First-principles data

1. orthorhombic AuS2I (C222_1): HSE06+D3 calculated lowest direct bandgap 1.221 eV
2. monoclinic CuOF (C2/m): r2SCAN meta-GGA (remark: doubtful) E_form -0.86 eV/atom
3. tetragonal C24H20Si (P-42_1c), (110) in-plane biaxial strain of +1%: r2SCAN+D3(BJ)-ATM reciprocal of the direction-averaged inverse hole effective mass 2.753 m₀
4. orthorhombic Ni6Pd2Sn3Sb (Pmm2), uniaxial strain ∥ [001]: -0.5%: r2SCAN meta-GGA calculated bandgap energy 0.00 eV
5. monoclinic NaAuTe2 (C2/m): GGA-PBEsol average DOS within approximately ±0.2 eV of the Fermi level 0.173 states/eV per atom, average band velocity magnitude at EF 8.924 10⁵ m/s
6. monoclinic Bi3SbSe2Te4 (Pm), (010) in-plane biaxial strain of -1%: rev-vdW-DF2 strain-induced change in total energy 1.401 meV/atom, average in-plane stress (tensile positive) -0.689 GPa
7. orthorhombic HfZrV6Ge4 (Amm2): HISS calculated bandgap energy 0.00 eV
8. tetragonal Zn3S2Se (P-4m2): GGA-PBEsol E_form -0.77 eV/atom
9. monoclinic H2CdF4 (C2/m), under 7.5 GPa pressure: optB88-vdW calculated lowest direct bandgap 4.992 eV
10. CsIBr6 (R-3): DFT-LDA E_form -0.86 eV/atom
11. HfWNbC3 (P3m1): MS2 V/N 11.1 Å³/atom
12. rhombohedral Y4SeO2 (R-3m), (11-20) in-plane biaxial strain of -0.5%: v2-sregTM average DOS within approximately ±0.2 eV of the Fermi level 0.479 states/eV per atom